| Compound | Symmetry | System | Theory | Softest optical mode frequency at q = 0 (negative if unstable) [1/cm] |
|---|---|---|---|---|
| HfZrSi2O8 | I-4m2 | at 12 GPa | GGA-PBEsol | 75.98 |
| 1T-TiS2 | P-3m1, No. 164 | +1% biaxial strain in the (0001) plane | r²SCAN+rVV10 | 129.3 |